DFT results

the reaction RuO(dmbd)* → RuO* + dmbd* on Ru(10-11) (dmbd: 2,3-dimethylbutadiene) was studied in optB88-vdW//rev-vdW-DF2 (remark: the same calculation in rev-vdW-DF2 missed its lab check; the barrier may be far too high, as the path may not begin at the reactant's lowest pose; an earlier saddle may be higher; only an estimate, as no saddle converged), where its E_a from the adsorbed reactant equals 1.36 eV.
the reaction AlF3* → AlF2* + F* on Ir(111) was studied in RPBE//rev-vdW-DF2, where its E_a from the adsorbed reactant equals 1.06 eV and its apparent activation energy relative to the gas-phase reactant equals 0.58 eV.
the reaction Mo((CH3)3CN)2(N(CH3)2)2* → Mo(CH3C(CH2)(CH3)N)((CH3)3CN)(N(CH3)2)2* + H* on Mo(110) precovered with 24.0 B per nm² (1.75 nm² cell) was studied in RPBE//rev-vdW-DF2 (remark: the search may have missed a lower arrangement of the layer), where its E_a from the adsorbed reactant equals 1.49 eV and its apparent activation energy relative to the gas-phase reactant equals 0.44 eV.